zinc-blende GaAs in F-43m was studied in HSE06, where its Debye temperature equals 350 K. Measurements on it find a Debye temperature of 344 K (0 K).